Calculated properties

Task: estimate the r²SCAN+rVV10 result for a rearranged form of fluorinated hexagonal La2O3(0001), with F, after adsorbing 5.0 HF per nm² (1.20 nm² cell) (remark: a rebuilt layer, which a real surface needn't reach).
Answer: Q_Bader (mean) of added H bound to 1 O 0.56 e and mean bonded H-O interatomic distance, added H attached to 1 O 0.962 Å

Task: estimate the r²SCAN+rVV10 result for a rutile-type SnO2(110) slab with 2.3 HBr per nm² adsorbed on its originally bare surface (A = 1.29 nm² per surface cell) (remark: sensitive to the slab's thickness).
Answer: Q_Bader (mean) of added H bound to 1 O 0.62 e and mean bonded H-O interatomic distance, added H attached to 1 O 0.978 Å

Q: What does r²SCAN+rVV10 give for a rearranged form of hydroxylated tetragonal SrTiO3(001), SrO-ended, with OH that bridge two Sr and lattice OH, after replacing 0.8 OH per nm² by Cl (1.21 nm² cell)?
A: The Q_Bader (mean) of added Cl bound to 2 Sr is -0.82 e and the mean bonded Cl-Sr interatomic distance, added Cl attached to 2 Sr is 2.990 Å.

Task: estimate the r²SCAN+rVV10 result for restructured C54 TiSi2(001) with 3.8 S nm⁻² adsorbed on the initially bare surface (A = 1.57 nm² per surface cell) (remark: a rebuilt layer, which a real surface needn't reach).
Answer: mean Bader atomic charge of added S coordinated to 2 Si and 2 Ti -1.35 e, mean S-Ti bond length for added S bonded to 2 Si and 2 Ti 2.759 Å and mean d(S–Si) for added S coordinated to 2 Si and 2 Ti 2.242 Å

Task: estimate the r²SCAN+rVV10 result for α-quartz SiO2(10-10) with 7.6 vicinal silanols per nm², after replacing 2.3 OH per nm² by F (A = 1.31 nm² per surface cell).
Answer: Q_Bader (mean) of added F bound to 1 Si -0.86 e and mean bonded F-Si interatomic distance, added F attached to 1 Si 1.578 Å

Task: estimate the r²SCAN+rVV10 result for diamond(111), with one H on each top C atom, after adsorbing 1.1 HCl per nm² (A = 0.88 nm² per surface cell) (remark: a rebuilt layer, which a real surface needn't reach).
Answer: Q_Bader (mean) of added H bound to 1 C 0.01 e and mean bonded H-C interatomic distance, added H attached to 1 C 1.045 Å